Calculated properties

Within ωB97M-V//PBE0-D3(BJ), the gas-phase reaction Cr(OAc)3 → Cr(OAc)2 + OAc (remark: not checked against measurements) is found to have a bond dissociation energy at 298 K (as an enthalpy) of 351.4 kJ/mol, a free energy change ΔG for the reaction at 298 K, 1 bar of 293 kJ/mol, a free energy change ΔG for the reaction at 500 K, 1 bar of 253 kJ/mol and a free energy change ΔG for the reaction at 700 K, 1 bar of 213 kJ/mol.
Within CCSD(T)//PBE0-D3(BJ), the gas-phase reaction NCl → N + Cl (remark: not checked against measurements) is found to have a bond dissociation energy at 298 K (as an enthalpy) of 251.8 kJ/mol.